DFT results

With GGA-PBEsol, we obtain for Al₂GaN₃ [P6₃mc] a mean atomic volume of 11 Å3/atom.